Computed values

With a mean-field microkinetic model on rev-vdW-DF2 (worse than guessing on published processes), we obtain for the Ti(CH3)Cl3/SiH2I2 thermal ALD process for TiSi2 on Si-terminated C49 TiSi2(021) (a < c < b setting) (doses: 10 Pa for 2 s then 100 Pa for 10 s, with 5 s purges) (remark: this model missed its lab check; the model has no sink for the precursor's carbon, so any that stays limits growth; some by-products' volatility is assumed; no growth of TiSi2, with solid C favoured; that may be false, as this functional puts deposition too far uphill) a net Si GPC at 400 °C of 0.00 atoms/nm² and a net Ti GPC at 400 °C of 0.00 atoms/nm². With a mean-field microkinetic model on rev-vdW-DF2 (worse than guessing on published processes), we obtain for thermal ALD of ZrSi2 on Si-terminated ZrSi2(021) (axes c < a < b) from ZrI4, then Si2H6 (doses: 10 Pa for 2 s then 100 Pa for 10 s, with 5 s purges) (remark: this model missed its lab check; some by-products' volatility is assumed; no growth of ZrSi2; that may be false, as this functional puts deposition too far uphill) a net Si GPC at 100 °C of 0.00 atoms/nm², a net Zr GPC at 100 °C of 0.00 atoms/nm², a net Si GPC at 200 °C of 0.00 atoms/nm² and a net Zr GPC at 200 °C of 0.00 atoms/nm². Calculations on thermal ALD of TiSi on Si-terminated TiSi(210) (axes b < c < a) from TiI4, then SiH3Cl (doses: 10 Pa for 2 s then 100 Pa for 10 s, with 5 s purges) with a mean-field microkinetic model on RPBE//rev-vdW-DF2 (worse than guessing on published processes) (remark: this model missed its lab check; some by-products' volatility is assumed; no growth of TiSi; that may be false, as this functional puts deposition too far uphill) yield a net Si GPC at 400 °C of 0.00 atoms/nm² and a net Ti GPC at 400 °C of 0.00 atoms/nm². With a mean-field microkinetic model on rev-vdW-DF2 (worse than guessing on published processes), we obtain for thermal ALD of Ti5Si3 on Si/Ti-terminated Ti5Si3(0001) from Ti(CH3)2Cp2, then SiH2Cl2 (doses: 10 Pa for 2 s then 100 Pa for 10 s, with 5 s purges) (remark: this model missed its lab check; the model has no sink for the precursor's carbon, so any that stays limits growth; some by-products' volatility is assumed; etching; that may be false, as this functional puts deposition too far uphill) a net Si GPC at 200 °C of -0.13 atoms/nm² and a net Ti GPC at 200 °C of -0.21 atoms/nm².